First-principles data

| formula | space group | case | theory | remark | isotropic ¹¹⁹Sn hyperfine coupling a [MHz] | axial ¹¹⁹Sn hyperfine coupling b (A∥ = a + 2b) [MHz] |
|---|---|---|---|---|---|---|
| rutile tin(IV) oxide | #136 | gallium on the tin site next to gallium on the tin site (GaSn–GaSn), charge -1, spin 1/2, about Cs symmetry, nucleus: Sn with 6 O at 2.05 to 2.09 Å, 3.76 Å from the atom with the most spin | PBEsol on HSE06 geometries | the isotropic part lacks core polarization | 26.6 | -0.31 |